Computed values

Crystal & Space group & System & Method & Remark & Result & observed \\
\hline
alpha-quartz GeO$_2$ & P3$_1$21, #152 & P$_\text{Ge}$-Al$_\text{Ge}$ complex, lowest formation energy configuration for each q & r2SCAN & its two charges lie on unlike sites or axes; not checked against measurements & transition level ε(1+/0) measured from the VBM 0.23 eV; pressure coefficient of ε(+1/0) − E$_V$ 10 meV/GPa; pressure coefficient of E$_C$ − ε(+1/0) 32 meV/GPa & - \\
beta-Si$_3$N$_4$ & P6$_3$/m, #176 & V$_\text{N}$-O$_\text{N}$ complex, 3-fold Si-coordinated N site (mean distance 1.73 Å) and 3-fold Si-coordinated N site (mean distance 1.74 Å), total magnetic moment 0 μB for q = -2 and 1 μB for q = -3 & HSE06 & - & transition level ε(2−/3−) measured from the VBM 5.12 eV; transition level ε(2−/3−) measured down from the CBM 0.64 eV & - \\
HfZrO4 & Pc & Y on Zr's site next to Y on Zr's site, an ordered alloy, in its lowest form at each charge & HSE06 & the pair may not be bound; its two charges lie on unlike sites or axes; not checked against measurements & transition level ε(0/2−) measured from the VBM 1.05 eV; pressure coefficient of ε(0/-2) − E$_V$ -9 meV/GPa; pressure coefficient of E$_C$ − ε(0/-2) 20 meV/GPa & - \\
zincblende GaP & F-43m, #216 & Sn$_\text{P}$, total magnetization (μB): 2 for q = +1, 1 for q = 0 & HSE06 & the spin is unsure & transition level ε(1+/0) measured from the VBM 0.23 eV; transition level ε(1+/0) measured down from the CBM 2.02 eV & GaP (F-43m): defect level below the conduction band 0.072 eV (for Sn, donor); GaP (zincblende, F-43m): defect level below the conduction band 65 meV (for Sn, donor) \\
tetragonal rutile SnO$_2$ & - & Si$_\text{O}$ & r2SCAN with HSE06 band edges & an unsure finite-size correction; a charge may not be stable; the host's gap may be too narrow; the carriers probably lie mostly on the host's atoms & transition level ε(6+/5+) measured from the VBM 1.17 eV; transition level ε(6+/5+) measured down from the CBM 1.68 eV; transition level ε(5+/4+) measured from the VBM 1.22 eV; transition level ε(5+/4+) measured down from the CBM 1.63 eV & - \\
Cl_S(inner) in freestanding 1L TiS$_3$ & - & - & dielectric-dependent range-separated hybrid r2SCAN & depends on the cell's size; such values missed their lab check & transition level ε(1+/0) measured from the VBM 0.83 eV; transition level ε(1+/0) measured down from the CBM 0.68 eV; charge-state transition energy E(+1/0) on the absolute vacuum scale -5.20 eV & - \\
h-BN & P6$_3$/mmc, #194 & N$_\text{B}$, total magnetization (μB): 1 for q = +1, 0 for q = 0 & HSE06 & - & transition level ε(1+/0) measured from the VBM 1.99 eV; transition level ε(1+/0) measured down from the CBM 3.56 eV & - \\
monoclinic HfO$_2$ & - & Ta$_\text{Hf}$-Sn$_\text{Hf}$ complex, lowest formation energy configuration for each q & r2SCAN & its two charges lie on unlike sites or axes; not checked against measurements & transition level ε(1+/1−) measured from the VBM 3.56 eV; pressure coefficient of ε(+1/-1) − E$_V$ 45 meV/GPa; pressure coefficient of E$_C$ − ε(+1/-1) -40 meV/GPa & - \\
ZB GaAs & - & C$_\text{i}$, total magnetization (μB): 2 for q = 0, 1 for q = -1 & r2SCAN & the spin is unsure; this method missed its lab check & transition level ε(0/1−) measured from the VBM 0.83 eV; transition level ε(0/1−) measured down from the CBM 0.13 eV & - \\
GaAlSb$_2$ & P-4m2, #115 & Ta$_\text{Al}$, alloy with ordered site occupancies & DD-RSH-CAM & spin-orbit coupling matters here, and is left out; less sure for a partly filled d or f shell & transition level ε(1+/0) measured from the VBM 0.19 eV; transition level ε(1+/0) measured down from the CBM 0.97 eV & - \\
Ge4Se3S & P-1 & interstitial O, an ordered alloy & DD-RSH-CAM & a lower state may be missing; this method missed its lab check & transition level ε(0/2−) measured from the VBM 1.06 eV; transition level ε(0/2−) measured down from the CBM 0.35 eV & - \\
InAlP$_2$ & P-4m2, #115 & Ce$_\text{Al}$ & r2SCAN with HSE06 band edges & less sure for a partly filled d or f shell; not checked against measurements & transition level ε(1+/0) measured from the VBM 0.36 eV; transition level ε(1+/0) measured down from the CBM 1.91 eV & - \\